hydroxylated bixbyite In2O3(111), with 3.4 bridging OH per nm², surface In atom (bonded to 5 O, and to F of the adsorbate; 1.4 Å below the adsorbate-free surface's top heavy atom; one of 2 alike) beside reacted MoF6 (split into F5MoO (with O from the slab, on In) and F (on In)), coverage 0.56 per nm² by r2SCAN ΔSCF on r2SCAN+rVV10 geometries (remark: its lab check passed, but had no case like this; its calibration, in a metal, may not carry over; other products may be lower) => In 3d5/2 core-level binding energy (CLBE, from the surface's pre-adsorption vacuum level, aligned to one measured peak) 448.79 eV